Calculated properties

At the r2SCAN level, MgBi2O4 [C2/m] (at 4.5 GPa) shows a hole mass (harmonic mean over directions) of 0.874 m_e. According to PBEsol, Sr2Sc2O5 [P4/mmm] (on the lattice of Sr2Lu2O5) (remark: doubtful) has a hole mass (harmonic mean over directions) of 1.207 m_e. According to r2SCAN+rVV10, TlNa4Cl5 [Immm] (remark: doubtful) has a hole mass (harmonic mean over directions) of 0.735 m_e. According to HISS, RbIBr [Cm] (remark: doubtful) has a hole mass (harmonic mean over directions) of 0.303 m_e.